Task: estimate the PBE0-D3(BJ)//ωB97X-D3(BJ) result for gaseous TeHF (name: fluorohydridotellurium) (remark: not checked against measurements).
Answer: vertical ionization energy 9.17 eV, adiabatic ionization energy (AIE) 9.11 eV, vertical electron affinity (VEA) 0.63 eV and VDE of the anion 2.10 eV

Task: estimate the r2SCAN+rVV10//rev-vdW-DF2 result for the reaction Rh(C2H4)2* → Rh(C2H4)* + C2H4* on Rh(111) (remark: the same calculation in rev-vdW-DF2 missed its lab check; the slab's lower magnetic state isn't used).
Answer: ETS − EIS, with the adsorbed reactant as initial state 0.11 eV

Task: estimate the HSE06 on r2SCAN geometries result for an O atom (bonded to 4 In; 3.71 Å from the defect) at an O vacancy holding one H (charge +1; as H on metal; the missing O was bonded to 3 In and 1 Zn; nearest metals Zn at 2.0 Å, In at 2.2 Å, In at 2.2 Å, In at 2.7 Å and Zn at 3.3 Å) in amorphous ternary oxide containing indium and zinc in a mole ratio of 1 to 1 (remark: such values missed their lab check; a learned potential made the glass).
Answer: oxygen-17 quadrupolar coupling C_Q 6.53 MHz

Q: What does r2SCAN on PBEsol geometries give for a random distribution of aluminum vacancies in titanium aluminide (TiAl) in P4/mmm, no. 123 (defect-to-lattice-site ratio 5.9:100, corresponding to 12% of the aluminum positions)?
A: The rough proportion of the projected density of states (PDOS) at the Fermi energy due to titanium is 98 % and the rough proportion of the projected density of states (PDOS) at the Fermi energy due to aluminum is 2 %.

Q: What does r2SCAN+rVV10 give for scandium-doped wurtzite AlN (20.8% of cation sites) (zero stress, one Al₃₈Sc₁₀N₄₈ special quasirandom structure (SQS))?
A: The Al effective coordination number is 4.0, the d_mean(Al), bond length is 1.900 Å, the Sc effective coordination number is 4.0, the d_mean(Sc), bond length is 2.068 Å, the N effective coordination number is 3.8 and the d_mean(N), bond length is 1.922 Å.

Task: estimate the r2SCAN+rVV10 result for neodymium-doped wurtzite AlN (33.3% of cation sites) (zero stress, one Al₃₂Nd₁₆N₄₈ special quasirandom structure (SQS)).
Answer: stiffened longitudinal acoustic velocity along c 7.09 km/s

Q: What does r2SCAN+rVV10 give for the reaction SiH4(g) → SiH3* + H* (dissociative adsorption) at the two atoms of one dimer (bare Si and bare Si) on clean Si(001)-2×1 (2.36 nm² cell) (remark: not checked against measurements)?
A: The binding energy before reaction (negative if bound) is -0.41 eV and the product energy referenced to the separated reactants is -2.22 eV.

Task: estimate the r²SCAN result for glide on (0001) with slip vector 1/3[2-1-10] in scandium (Sc) in P6₃/mmc, no. 194 (remark: not checked against measurements).
Answer: unstable stacking fault energy γ_usf with relaxation only normal to the slip plane 410 mJ/m², position of the unstable stacking fault as a fraction of the slip vector (normal relaxation only) 0.5 and ideal shear strength (atoms relaxed only normal to the slip plane) 4.48 GPa

Task: estimate the ωB97X-D3(BJ) result for gaseous SbFBr⁺ (singlet, cation of: bromofluoroantimony).
Answer: Sb–F separation 1.856 Å, Sb–Br separation 2.360 Å and θ(Br–Sb–F) 98 deg

Task: estimate the r2SCAN+rVV10 result for layered hexagonal (held flat) Al0.75Sc0.25N with Zn on 2.08% of the cation sites and Si on 2.08% of the cation sites (stress-free, one quasi-random Al34Sc12SiZnN48 cell).
Answer: mean net Bader charge of Al 2.52 e, mean net Bader charge of Sc 1.88 e, mean net Bader charge of Zn 1.14 e, mean net Bader charge of Si 3.14 e and mean net Bader charge of N -2.34 e

Q: What does PBE0-D3(BJ)//ωB97X-D3(BJ) give for the gas-phase dissociation C6F14 → n-C3F7 + n-C3F7 (parent molecule: perfluorohexane) (remark: not checked against measurements)?
A: The energy required to break the bond at T = 0 K is 3.27 eV.

Task: estimate the r2SCAN+rVV10 result for Sn-doped m-HfO₂ (space group P21/c), 3.12 cat.% Sn, with uncompensated O vacancies at 3.12% of O sites (zero stress, one Hf₃₁SnO₆₂ special quasirandom structure (SQS)) (remark: not checked against measurements).
Answer: relative energy with respect to the ferroelectric Pca2_1 phase -48.3 meV per formula unit

Task: estimate the rev-vdW-DF2 on r2SCAN+rVV10 geometries result for one Mo atom on free-standing monolayer InSe with one Se vacancy in the upper face (remark: not checked against measurements; the highest hop lies on one face, not in the crossing; leaving the opening costs more).
Answer: activation energy for penetration of the sheet from its lowest-energy site 3.21 eV

Task: estimate the r²SCAN result for InGaZnO4 (R3m) with Ca on 6.25% of the Zn sites (7.7×10²⁰ cm⁻³) (crystal with Ga and Zn in separate layers, periodic array of neutral dopants, at the undoped r2SCAN lattice, site symmetry 3m) (remark: not checked against measurements).
Answer: ⟨dNN⟩ around Ca 2.193 Å, minimum nearest-neighbour distance of Ca 2.167 Å, largest distance from Ca to a nearest neighbor 2.202 Å, off-centre displacement of calcium 0.03 Å and mean NN distance dNN of the replaced atom (undoped host) 1.987 Å

Q: What does r2SCAN+rVV10 give for boron-doped wurtzite Al₀.₆₇Sc₀.₃₃N (8.33% of cation sites) (zero stress, one Al₂₈Sc₁₆B₄N₄₈ special quasirandom structure (SQS))?
A: The stiffened longitudinal acoustic velocity along c is 8.19 km/s.

Task: estimate the ωB97M-V/SMD//B3LYP-D4 result for Y–O bond cleavage in YF₂(H₂O)-OY(OH)₂(H₂O) (a cluster model of Y₂O₃) by HF₂⁻ in aqueous solution (3 additional explicit water molecules, 1 M etchant, pathway in which the metal first binds the incoming group) (remark: this method missed its lab check; includes the metal's uptake of water; the metal may hold too few waters; forms with a further bridge, which can be much lower, were left out).
Answer: ΔG of the reactant complex vs. separated reactants (25 °C) -92.3 kJ mol⁻¹, free energy of the Y–F bond-forming transition state TS1 relative to the isolated reactants at 25 °C -69.3 kJ mol⁻¹, Gibbs free energy of the first intermediate (bond intact, new non-water ligand on the metal) relative to the separated reactants at 25 °C -131.7 kJ mol⁻¹, ΔG_TS2 relative to the free reactants (Y-F bond forming, T = 25 °C) -96.4 kJ mol⁻¹, Gibbs free energy of the second intermediate (bond intact, new non-water ligand on the metal) relative to the separated reactants at 25 °C -144.3 kJ mol⁻¹ and ΔG of the product complex vs. separated reactants (25 °C) -104.1 kJ mol⁻¹

Task: estimate the rev-vdW-DF2 result for the reaction Mo(CH3)Cp2Cl* + H* → MoCp2Cl* + CH4* on Mo(110) (remark: the barrier may be far too high, as the path may not begin at the reactant's lowest pose).
Answer: Mo-C separation at the saddle point for the dissociating bond 2.30 Å, C···H distance in the TS geometry (bond making) 1.49 Å, TS imaginary mode frequency with a frozen slab (absolute value) 1111 1/cm, Bader charge on the adsorbate in the transition state (net) -2.40 e and change in forward activation energy on including zero-point energy 0.01 eV

Task: estimate the G0W0 from r2SCAN + r2SCAN relaxation energies result for an As interstitial defect (Asᵢ) in tetragonal lead titanate (remark: a lower state may be missing; an unsure finite-size correction; the host's gap is unsure; not converged with the cell's size; not checked against measurements).
Answer: trap level Et − Ev (+3/+5) 0.92 eV

Q: What does r²SCAN give for H interstitial in amorphous InGaZnO₄ (cooling rate 270 K/ps) (remark: a learned potential made the glass; not checked against measurements; the RPA puts such levels lower in energy)?
A: The site-to-site standard deviation of the charge transition level ε(+1/-1) with the -1 state restricted to the hydride is 0.19 eV.

Q: What does r2SCAN+rVV10 give for Lu- and Nb-codoped o-HfO₂ (Pca2₁), Lu at 12.5% and Nb at 12.5% of the cation sublattice (σ = 0, Hf₂₄Lu₄Nb₄O₆₄ SQS (one configuration), homogeneous P reversal through P4_2/nmc)?
A: The volume per cation site at the transition state is 33.46 Å^3 and the calculated electronic band gap (at the transition state) is 3.5 eV.

Task: estimate the scalar-relativistic LDA result for a two-atom system of uncharged V and Kr in free space (energy: CM frame, scattering: classical, potential: repulsive part, state: lowest found) (remark: not checked against measurements).
Answer: momentum transfer cross-section σmt at a collision energy of 100 eV 4.05 Å², momentum transfer cross-section σmt at a collision energy of 300 eV 2.45 Å², momentum transfer cross-section σmt at a collision energy of 1000 eV 1.25 Å² and momentum transfer cross-section σmt at a collision energy of 3000 eV 0.613 Å²

Task: estimate the r2SCAN + T-matrix and Boltzmann transport result for In-site Fe (FeIn) in indium phosphide (InP) (charge q = 0, 2S = 5, n_def = 1×10²⁰ cm⁻³) (remark: this method missed its lab check; leaves out scattering by the defect's spin or reorientation).
Answer: relative decrease in lattice thermal conductivity κL at 300 K 44 % and defect-induced thermal resistivity at 300 K 12 m K/kW

Q: What does ωB97X-D3(BJ) give for an intermediate of the gas-phase ligand exchange RhF6 + Al(CH3)3 → Rh(CH3)F5 + Al(CH3)2F (quartet, whose only reacting bonds are the old Rh-F and the new Al-F)?
A: The Rh-F bond length (bond that breaks during the reaction) is 1.99 Å, the bond order (Mayer) of the Rh–F bond broken on going from reactants to products is 0.45, the Al-C bond length (bond that breaks during the reaction) is 2.68 Å, the bond order (Mayer) of the Al–C bond broken on going from reactants to products is 0.29, the r_Rh–C (bond formed during the reaction) is 4.83 Å and the bond order (Mayer) of the Rh–C bond formed on going from reactants to products is 0.00.

Q: What does rev-vdW-DF2 give for the splitting of CH₂NH₂* into CH₂* and NH₂* on the Mo₃Si(110) surface with silicon as the outermost layer?
A: The C-N separation at the saddle point for the dissociating bond is 2.24 Å, the TS imaginary mode frequency with a frozen slab (absolute value) is 283 1/cm, the Bader charge on the adsorbate in the transition state (net) is -0.84 e and the change in forward activation energy on including zero-point energy is -0.15 eV.